First-principles data

Calculations on Al(CH₃)₃ adsorbed on aluminum-terminated RuAl(100) with a precoverage of 2.5 ethylcyclopentadienyl per nm² (1.61 nm² cell) with rev-vdW-DF2 yield a longest Al-C bond length within the adsorbate of 1.99 Å.